Calculations on Al12SbP3As8 [Cm] with DFT (LDA) (remark: doubtful: it includes the strain energy of another functional's geometry) yield a formation energy referenced to the Imm2 phases of Al3PAs2 and Al3SbAs2 of 5.784 meV per atom.